First-principles data

Q: What does DFT (r2SCAN) give for EuNi2 (Fd-3m)?
A: The plasma frequency is 3.08 eV, the rms Fermi velocity is 2.18 ×10⁵ m/s, the resistivity times mean free path is 12.4 ×10⁻¹⁶ Ω m² and the spin polarisation of current is 12 %.

Q: What does r2SCAN shifted to the HSE06 gap give for Mg2Na3SbO6 (C2/m)?
A: The refractive index at long wavelengths is 1.71, the electronic permittivity is 2.92, the refractive index at 589 nm is 1.73, the birefringence at long wavelengths is 0.038, the birefringence at 589 nm is 0.040 and the Abbe number is 46.

Q: What does r2SCAN+rVV10 give for CsCrP2SeS6 (C2)?
A: The mean spins with what they induce (Cr) is 3 μB.

Task: estimate the DFT (r2SCAN) result for wollastonite-2M (CaSiO3).
Answer: electrons per atom (filled shells, Si 3p) 0.9, band centre from the valence band top (filled shells, Si 3p) -3.81 eV, electrons per atom (filled shells, O 2p) 5.2 and band centre from the valence band top (filled shells, O 2p) -2.05 eV

Q: What does DFT (r2SCAN) give for MnSrS2 (P21/c)?
A: The distance to the next valence band of its spin is 0.00 eV.

Task: estimate the DFT (r2SCAN) result for Sc3AsTe2 (C2/m).
Answer: electrons per atom (filled shells, Te 5s) 1.7, band centre from the Fermi level (filled shells, Te 5s) -12.56 eV, electrons per atom (filled shells, Te 5p) 4.7 and band centre from the Fermi level (filled shells, Te 5p) -4.19 eV

Task: estimate the DFT (r2SCAN) result for Al4AgPd3Y2 (P-4m2).
Answer: unscreened plasma energy of free electrons 5.18 eV, least unscreened plasma energy over polarisations 4.03 eV, lowest plasmon 12.80 eV, plasmonic quality −ε1/ε2 at 633 nm 1.3, sunlight absorbed by an opaque piece 30 % and daylight through a 10 nm film 45 %

Q: What does DFT (r2SCAN) give for SnCu2Sr2 (C2/c)?
A: The states at the Fermi level is 0.18 per eV per atom.

Q: What does r2SCAN+rVV10 give for C16H16CoN2O4 (P-1)?
A: The nearest neighbours (H–C) is 1.08 Å, the nearest neighbours (C–O) is 1.26 Å, the nearest neighbours (N–C) is 1.34 Å, the nearest neighbours (C–C) is 1.38 Å and the nearest neighbours (Co–O) is 2.02 Å.

Task: estimate the DFT (r2SCAN) result for Cr6Ni16Si7 (Fm-3m).
Answer: field gradient Vzz (Cr) 2.02 ×10²¹ V/m², field gradient's asymmetry (Cr) 0.13, quadrupole coupling size (Cr) 7.33 MHz and highest NQR line (Cr) 3.67 MHz

Task: estimate the DFT (r2SCAN) result for Rh2Mg2B (Cmmm).
Answer: absorption of a small sphere in water (400 to 700 nm) 21 μm²/μm³ and absorption of a small sphere in water (700 to 1350 nm) 7.6 μm²/μm³

Task: estimate the DFT (r2SCAN) result for Hf3Ti2Al4 (C2/m).
Answer: shear modulus 76.1 GPa, Young's modulus 188 GPa, Poisson ratio 0.23, density 7.50 g/cm³, hydrostatic bulk modulus 117 GPa and universal anisotropy index 0.45

Task: estimate the DFT (r2SCAN) result for tin-119 Mössbauer spectra of SnGaPd6Ba2 (C2/m).
Answer: isomer shift against CaSnO3 or SnO2 (Sn) 1.71 mm/s, quadrupole splitting (Sn) 1.60 mm/s, field gradient Vzz (Sn) -19.2 ×10²¹ V/m² and field gradient's asymmetry (Sn) 0.10

Task: estimate the DFT (r2SCAN) result for Sn5Ag3Ba2 (P-4m2).
Answer: absorption of a small sphere in water (400 to 700 nm) 15 μm²/μm³ and absorption of a small sphere in water (700 to 1350 nm) 4.7 μm²/μm³

Task: estimate the DFT (r2SCAN) result for Rh4La2Ge3P (P-4m2).
Answer: electrons per atom (filled shells, Ge 4s) 1.4, band centre from the Fermi level (filled shells, Ge 4s) -9.19 eV, electrons per atom (filled shells, Ge 4p) 2.7, band centre from the Fermi level (filled shells, Ge 4p) -3.43 eV, electrons per atom (filled shells, P 3p) 3.5 and band centre from the Fermi level (filled shells, P 3p) -4.16 eV

Q: What does DFT (r2SCAN) give for ScAg2Zn (F-43m)?
A: The reflectance (450 nm) is 38 %, the reflectance (550 nm) is 47 %, the reflectance (633 nm) is 54 % and the reflectance (650 nm) is 58 %.